First-principles data

Compound & Space group & Theory & Remark & Mixing energy relative to BaO$_3$ and BaS$_3$ in the Aea2 structure [meV/atom] \\
\hline
Ba$_2$SO$_5$ & C2 & DFT (PBEsol) & doubtful: the cell and its end members may not have kept one structure & -302.4 \\